Calculated properties

Crystal & Symmetry & System & Functional & Remark & Result & expt. \\
\hline
ordered In$_{0.875}$Ga$_{0.125}$P$_{0.375}$As$_{0.625}$ & P1, No. 1 & neutral As-on-In antisite (site 6 of 7), cell size N$_{atoms}$ = 32 & HSE06 & - & calculated widest gap near the Fermi level 0.254 eV; calculated gap between filled and empty levels 0.254 eV & - \\
ZrRh2Cu & Fm-3m & neutral Cu vacancy, 32-atom cell & r²SCAN & - & density of states within about 0.4 eV of the Fermi level 0.641 states/eV per atom & - \\
Mo2 V5(100) slab & C2/m, No. 12 & thickness t = 4.5 Å & r2SCAN+SOC & - & work function 3.7 eV & - \\
Zr4C2TeSe & P-6m2 & (11-20) surface, 8.7 Å film & HSEsol & - & calculated band gap 0.0 eV & - \\
Ba1 Ga1 & P6$_3$/mmc, No. 194 & neutral Ga interstitial, 24-atom supercell, Ba-rich conditions & optB88-vdW & doubtful: it includes the strain energy of another functional's geometry & formation energy 0.7 eV & - \\
Hf3 Pt1 Se8 & C2/m, No. 12 & atomically thin sheet, 2-layer slab & rVV10 & - & electron affinity 5.1 eV & - \\
TiSnPt2Se8 & P3m1 & neutral Ti-on-Pt antisite (site 1 of 2), 36-atom cell & r2SCAN+D3(BJ) & - & mean outward shift of the defect site's first shell of neighbours 0.062 Å; largest shift of a host atom 0.097 Å & - \\
Cu2O & Pn-3m & (311) surface, 7.6 Å film & HSE06 & - & calculated smallest direct gap 0.905 eV & bulk Cu2O (Pn-3m): band gap 2.17 eV (300 K, direct) \\
Mo1 Nb2 Ta1 W2 & Cmmm, No. 65 & - & HSE06 & doubtful: it includes the strain energy of another functional's geometry & formation energy -0.1 eV per atom & - \\
RbHS (rubidium hydrosulfide) & P2$_1$/m, No. 11 & (010) surface, thickness t = 15.1 Å & r²SCAN & - & electron affinity 1.3 eV & - \\
Cd2 Nb2 Ta1 & I4/mmm, No. 139 & - & PBEsol+DMFT & - & calculated band gap 0.0 eV & - \\
gadolinium aluminate perovskite & - & Cd-for-Al substitution, 1 in every 8 substituted & r²SCAN & - & substitution energy 8.5 eV & - \\